Computed values

* Ti$_3$Rh (Pm$\bar{3}$n, no. 223): DFT-PBE crystallographic density D$_x$ 6.46 g/cm3, E$_{coh}$ per atom 5.81 eV atom⁻¹, D(E$_F$) 1.64 per eV per atom
* Au$_2$Ga$_2$Sn (P6$_3$/mmc, no. 194): DFT (r2SCAN) volume per atom 20.4 A^3/atom
* TaFe$_3$Sb$_2$ (P$\bar{4}$m2, no. 115): DFT (r2SCAN) net magnetic moment μ 0.00 Bohr magnetons per atom
* GdVWO6 (P312), element: Li: DFT (r2SCAN) average binding energy of interstitial Li 1.25 eV atom⁻¹, mean lithium intercalation potential 1.25 V, volumetric swelling on lithium uptake 5.5 %, incorporated Li content x (atoms/f.u.) 1, energy of the Li-filled structure relative to competing phases 121 meV atom⁻¹
* Hf$_2$ReMn (Fm$\bar{3}$m, no. 225): DFT-PBEsol net magnetic moment μ 0.00 Bohr magnetons per atom
* TaOs (Pmma, no. 51): DFT-PBE net magnetic moment μ 0.00 Bohr magnetons per atom
* Ga$_2$TeS$_2$ (I4$_1$md, no. 109): DFT (r2SCAN) heat of formation -0.70 eV atom⁻¹
* Rb$_2$NiPdF$_6$ (Fm$\bar{3}$m, no. 225): DFT-PBE maximum atomic magnetic moment μ$_{max}$ 1.41 μB, saturation magnetization 0.00 T